DFT results

the gas-phase reaction cyclo[C(CH2CH3)(SiH3)CHCHCHCH] → cyclo[CH(CH2CH3)CHCHCHCH] + SiH2 was studied in r2SCAN-D4//PBE0-D3(BJ) (remark: the same calculation in ωB97M-V missed its lab check on main-group barriers; the saddle lies below the separated products), where its Eyring activation enthalpy at 298 K (single step) equals 254.9 kJ/mol.

Within r2SCAN+rVV10//rev-vdW-DF2, the reaction BHCl2* → BHCl* + Cl* on Cu(111) (remark: the same calculation in rev-vdW-DF2 missed its lab check) is found to have a barrier height from the adsorbed reactant to the transition state of 0.19 eV and a saddle-point energy with respect to the gaseous reactant of -0.88 eV.

(dimethylamino)trimethylsilane adsorbed on amorphous Al2O3 with 7.2 F per nm² (1.11 nm² cell, gas at 10 Pa) was studied in transition-state theory on optB88-vdW//r2SCAN+rVV10 (remark: not checked against measurements; one patch of a glass that a learned potential made; the slab has a lower form), where its lg θeq for molecular adsorption at 250 °C, with no reactions considered equals 0.0.

a 5-atom platinum nucleus on the clean GaN(10-10) surface (lowest-energy non-flat-lying structure) was studied in r2SCAN+rVV10, where its shortest Pt-Pt distance in the cluster equals 2.48 angstrom, its distance to the nearest surface N atom equals 1.97 angstrom, its Bader charge transfer from the cluster to the support (positive when the cluster loses electrons) equals -0.42 e, its Hirshfeld-partitioned net spin moment on the supported cluster equals 0.0 μ_B and its adhesion energy relative to the free cluster frozen in its supported geometry (positive = bound) equals 11.57 eV.

gaseous guan (name: the neutral radical of the N,N'-diisopropyl-2-dimethylamidoguanidinato ligand) was studied in ωB97M-V without VV10//ωB97X-D3(BJ) (remark: not checked against measurements), where its α_iso (static, electronic) equals 21.8 Å^3.

Within rev-vdW-DF2//r2SCAN+rVV10, the reaction HexSH → C6H13* + S* + H* (in which further bonds part too; HexSH = hexanethiol) on bare Mo(110) (1.12 nm² cell) (remark: not checked against measurements; other bonds change too) is found to have an E(adsorbed products) − E(separated reactants) of -4.80 eV.

Within DFT-PBEsol, wurtzite Zn0.67Mg0.33O with Ce on 2.08% of the cation sites and compensating vacancies on 2.08% of the cation sites (stress-free, one quasi-random Zn30Mg16CeO48 cell) (remark: not checked against measurements) is found to have an a-axis length of 3.243 angstrom and a cell length c of 5.204 angstrom.

Within DD-r2SCAN + one-dimensional multiphonon theory with HSE06 coupling, a complex of a vacant N site and a Ge-on-Si substitution in β-trisilicon tetranitride (P6_3/m, hexagonal) (N site with Si coordination number 3 and average bond distance 1.74 Å, supercell moment 0 μB for charge +1, 1 μB for charge 0, metastable atomic arrangement for charge 0) (remark: from an extrapolated curve; other routes probably dominate; depends on where the coupling is taken; such values missed their lab check badly, and real capture can be far faster) is found to have a direct multiphonon-emission cross section for conduction-band electron capture at room temperature, q = +1 of 1.8e-23 cm².

the SiCl3F(a) → SiCl3(a) + F(a) step on the C49-TiSi2(021) slab terminated by Si (bulk cell with a < c < b) was studied in rev-vdW-DF2 (remark: not checked against measurements), where its energy of reaction with all species adsorbed separately equals -0.58 eV.

An In atom (bonded to 5 O; 3.60 Å from the defect) at an O vacancy (charge 0; the missing O was bonded to 3 In; nearest metals In at 1.6 Å, In at 2.0 Å, In at 2.3 Å, In at 3.6 Å and In at 3.6 Å) in amorphous In-Zn oxide (In:Zn = 2:1) was studied in HSE06 on r2SCAN geometries (remark: such values missed their lab check, which had only other elements; a learned potential made the glass; it may ionize in a larger cell; the sign means little, as η is near 1), where its ¹¹⁵In C_Q equals 189 MHz.

Within PW6B95-D3(BJ)//ωB97X-D3(BJ), the prereaction complex for HfCl4(g) + HOSiH2OSiH2OH(g) → Hf(OSiH2OSiH2OH)Cl3(g) + HCl(g) (singlet; path: direct proton transfer from the second OH; second reactant: a molecular model of a pair of neighbouring silanols; surface modeled: silica) (remark: not checked against measurements) is found to have a relative enthalpy ΔH at 298 K (isolated reactants taken as zero) of -123.7 kJ/mol.

Within transition-state theory on rev-vdW-DF2//r2SCAN+rVV10, the reaction [CH3O3S]* + MoCl5 → Cl* + [CH3O3S]MoCl4* at a full inhibitor layer of methanesulfonic acid (bound by MeSO3H → CH3SO3* + ½ H2; 6.1 per nm²) on clean W(110) surface (in-plane cell area 1.48 nm², pressure of the gas 10 Pa) (remark: not checked against measurements; each molecule is taken to wait as the bound ion; from a constrained structure, not a true saddle; the adsorbed precursor is ionized, so this holds only at about one per cell; the final products' energy is unknown; with estimated vibrations) is found to have a log10 of the net turnover frequency in s⁻¹ at 250 °C, neglecting competing reactions of -33.0, a log10 of the net turnover frequency in s⁻¹ at 400 °C, neglecting competing reactions of -24.7 and a log10 of the net turnover frequency in s⁻¹ at 550 °C, neglecting competing reactions of -20.4.

Within ωB97M(2)//PBE0-D3(BJ), the gas-phase reaction Cu(dmap)2 → Cu(CH3N(CH2)CH2CH(CH3)O) + Hdmap (Hdmap: 1-dimethylamino-2-propanol, dmap: 1-dimethylamino-2-propoxide) (remark: not checked against measurements) is found to have a ΔH_rxn at 298 K of 225.8 kJ/mol.

Within ωB97M-V//r2SCAN+rVV10, NF3 adsorbed on hydroxylated anatase TiO2(001), with 4.7 terminal OH per nm² (coverage 0.78 per nm², intact) (remark: not checked against measurements; the real surface's reconstruction is left out; at best metastable, as a reacted form is lower in r2SCAN+rVV10) is found to have a binding energy to the surface (negative if bound) of -0.26 eV.

Within DFT-HSE06, an O vacancy with added N near the interface of amorphous HfO2 on amorphous InGaZn4O7 (0.2 Å into the amorphous HfO2 from interface 1) (remark: one site in one model) is found to have a net spin moment of the cell at charge +1 of 0.00 μ_B, a shortest interatomic distance from the N atom to a bonded neighbour, O, charge state +1 of 1.482 angstrom and an IAO partial charge on N (charge state +1) of -0.78 e.

Within DFT-PBEsol, an interstitial Fe atom in 4H-carborundum (at the global minimum of its migration energy profile) (remark: a rival form or path lies close; the supercell may bias an open shell's anisotropy; not checked against measurements) is found to have a lowest eigenvalue of the elastic dipole tensor in charge state +2, with the Fermi level at the VBM (positive for lattice expansion) of -2.5 eV, an intermediate principal value of the elastic dipole tensor (positive = expansive) for charge state +2, Fermi level at the VBM of 11.6 eV and a maximum eigenvalue of the elastic dipole tensor Pij for q = +2 and EF = E_VBM (positive = expansive) of 11.6 eV.

Within ωB97X-D3(BJ), gaseous Ti(tBu)Cl3⁺ (doublet, cation of: (tert-butyl)trichlorotitanium) (remark: the ion is at best metastable) is found to have a lowest integrated spin density on a single Cl atom (Hirshfeld partitioning) of -0.01 and a highest Hirshfeld atomic spin density on any Cl atom of 0.04.

the gas-phase dissociative electron attachment e⁻ + LaH2(OH) → LaH(OH) + H⁻ was studied in PBE0-D3(BJ)//ωB97X-D3(BJ) (remark: not checked against measurements), where its Eth (thermochemical, 0 K) equals 2.14 eV.

the transformation of HF plus SiH2(OH)(PH2) into SiH2F(OH) plus PH3 under aqueous conditions (un-ionized molecules at 1 M in pure water, without explicit solvation) was studied in ωB97M-V/SMD//B3LYP-D4 (remark: checked against only a few measurements; the continuum hydrates HF too weakly), where its ΔrG(25 °C) equals -122.3 kJ/mol and its reaction energy (electronic, no ZPE or thermal corrections) equals -116.3 kJ/mol.

Within DD-r2SCAN, a vacancy of O in rhombohedral LaAlO3 (R-3c) (in its lowest form at each charge) (remark: rough, as the host's stress is far from linear; not checked against measurements) is found to have a lowest eigenvalue of the elastic dipole tensor in charge state +2, with the Fermi level at the VBM (positive for lattice expansion) of -1.2 eV, an intermediate principal value of the elastic dipole tensor (positive = expansive) for charge state +2, Fermi level at the VBM of -0.2 eV and a maximum eigenvalue of the elastic dipole tensor Pij for q = +2 and EF = E_VBM (positive = expansive) of 2.0 eV.

The reaction Ru(EtCp)2 → C14H17Ru* + H* (by C-H scission; Ru(EtCp)2 = bis(ethylcyclopentadienyl)ruthenium) at a full inhibitor layer of 1-hexyne (bound by BuCCH → C6H9* + ½ H2; 6.3 per nm²), less one molecule per cell, on clean Ru(0001) surface (surface cell area 1.57 nm²) was studied in r2SCAN+rVV10, where its Bader charge on the reacting C atom in the transition state equals -0.17 e and its Bader charge on the reacting H atom in the transition state equals -0.05 e.

F on O's site in amorphous In-Ga-Zn oxide (In:Ga:Zn = 2:1:1) (at an O site originally bonded to Ga at 1.83 Å, Ga at 1.88 Å, In at 2.12 Å) was studied in HISS (remark: a learned potential made the glass; not checked against measurements; one site in one model), where its (1+/1-) transition level below the conduction band equals -0.59 eV.

a free-standing (111) film of 5 cation layers cut from non-polar orthorhombic (Pbcn) ZrO2 (indexed on a 5.0 × 5.6 × 5.2 Å cell, with 2 × (O replaced by NH) on each face per 48 Å² cell) was studied in r2SCAN+rVV10 (remark: not checked against measurements; the Pbcn crystal isn't quite a minimum; it may have no barrier to the lower form; only metastable), where its tensile (+) or compressive (−) surface stress along the cell's 7.22 Å axis equals 2.97 N/m, its surface stress σs perpendicular to the 7.22 Å cell vector (negative if compressive) equals 4.04 N/m and its magnitude of the surface shear stress along the 7.22 Å cell edge equals 0.15 N/m.

Reacted ZrCl4 (split into Cl3Zr (on O) and Cl (on Si)) on dried amorphous SiO2 surface with strained, exposed Si and a free OH density of 1.4 nm⁻² (adsorption density 0.69 nm⁻²) was studied in r2SCAN on r2SCAN+rVV10 geometries (remark: one small patch, and a learned potential made the glass; the surface is metastable, as it has a lower form; other products may be lower), where its vacuum level with the adsorbate relative to that of the adsorbate-free surface equals 0.02 eV.